Hf2Ge in I4/mcm / GGA-PBEsol / atomic volume: 19 A^3/atom